Computed values

[optB88-vdW] CuSSc2(001) [Cmcm], 11.2 Å film (remark: doubtful: it includes the strain energy of another functional's geometry): surface energy = 1.51 J/m²